the reaction CHOH* → COH* + H* on Ru(10-11) / RPBE//rev-vdW-DF2 (remark: not checked against measurements) / reaction energy relative to isolated adsorbed species, without coadsorbate interactions: -1.08 eV